DFT results

1. DyAl3(BO3)4 in R32: PBE (remark: 4f moments left out) net magnetic moment μ 0.0 μB/atom
2. Fe3Co4B in Cmcm: PBE net magnetic moment μ 1.7 μB/atom
3. TaNi2Te3 in P21/m: r2SCAN+rVV10 net magnetic moment μ 0.0 μB/atom
4. Tl2BiTe in I4/mcm: r2SCAN net magnetic moment μ 0.0 μB/atom
5. SrZnSbH in Pmn21: HSE06 net magnetic moment μ 0.0 μB/atom
6. BaPd5Al3 in Cmcm: r2SCAN net magnetic moment μ 0.0 μB/atom
7. FeF4 in I41md: PBE net magnetic moment μ 0.0 μB/atom
8. Li3SbS4 in P-43m: HSE06 net magnetic moment μ 0.0 μB/atom
9. ScNiSi in P4/nmm: r2SCAN (remark: the magnetic order is undecided) net magnetic moment μ 0.2 μB/atom
10. LaCeFe2O6 in Pmc21: HSE06 net magnetic moment μ 0.0 μB/atom
11. TaNSe in R-3m: r2SCAN+rVV10 net magnetic moment μ 0.0 μB/atom
12. antiperovskite Ni3ZnC: PBE net magnetic moment μ 0.0 μB/atom
13. SnGeSe2 in R-3m: PBE net magnetic moment μ 0.0 μB/atom
14. CaReB4 in Cmmm: PBE net magnetic moment μ 0.0 μB/atom
15. VOF2 in Fdd2: PBE net magnetic moment μ 0.2 μB/atom
16. Ag2Sr8Se9 in R-3m: PBE net magnetic moment μ 0.0 μB/atom
17. U5C2S2 in R-3m: r2SCAN (remark: the magnetic order is undecided) net magnetic moment μ 0.0 μB/atom
18. LiMgSb in P63mc: r2SCANh net magnetic moment μ 0.0 μB/atom
19. Gd2MgAl2 in P4/mbm: r2SCAN net magnetic moment μ 0.0 μB/atom
20. Hf2TcFe in Fm-3m: r2SCAN net magnetic moment μ 0.0 μB/atom
21. VCrP in P-62m: r2SCAN net magnetic moment μ 0.1 μB/atom
22. Na2PdSe2 in P21/c: r2SCAN+rVV10 net magnetic moment μ 0.0 μB/atom
23. PdTeCl2 in P-1: r2SCAN+rVV10 net magnetic moment μ 0.0 μB/atom
24. alpha-GaGeTe: r2SCANh net magnetic moment μ 0.0 μB/atom
25. Tl7V2O2Br8 in Immm: r2SCAN+U+rVV10 net magnetic moment μ 0.0 μB/atom
26. Na2GeTeO6 in P-31c: PBE net magnetic moment μ 0.0 μB/atom
27. CrTcF8 in C2/c: r2SCAN net magnetic moment μ 0.0 μB/atom
28. CeMg2Ge2 in P-3m1: PBE net magnetic moment μ 0.0 μB/atom
29. Fr2Sr2BiAs in P4mm: r2SCAN+rVV10 net magnetic moment μ 0.0 μB/atom
30. MnAlSiN3 in Cc: r2SCAN net magnetic moment μ 0.0 μB/atom
31. Rb2BaPb in Fm-3m: r2SCAN+rVV10 net magnetic moment μ 0.0 μB/atom
32. ClO in P-1: r2SCAN+D4 net magnetic moment μ 0.0 μB/atom